At the evGW0@PBEsol level, K2CdTiO4 (I-4) (+1.12% shear strain between [001] and [110]) shows a calculated lowest direct bandgap of 5.262 eV.
According to DFT (PBEsol), MgSn2Te4Zn (P2/m, #10) has a density of 6.303 g cm⁻³, a mean NN distance of 2.954 Å, a unit-cell parameter a of 7.307 Å, a unit cell dimension b of 4.287 Å, a c-axis lattice parameter of 7.458 Å and a conventional-cell β of 109.2 °.
According to PET-OMat-S (machine-learned potential), Mg3Zn3Se5Te (P3m1) has a bulk elastic modulus of 47 GPa.
At the PET-MAD-S 1.6 (machine-learned potential) level, BGa2N4Sc (R3m, #160) shows a formation energy from the elements of -0.8 eV/atom.